DFT results

Compound, System, Theory, Remark, Gibbs energy of the reactant complex relative to the separated reactants (25 °C) [kJ/mol], Gibbs energy of the product complex relative to the separated reactants (25 °C) [kJ/mol]
Si-Br bond cleavage in Si(SiH3)3-Br (cluster model of halogen-etched Si) by aqueous OH⁻, "direct mechanism with no adduct intermediate, 4 additional explicit waters, etchant concentration 1 mol/L", ωB97M-V/C-PCM//B3LYP-D4, this method missed its lab check, 30.7, -95.4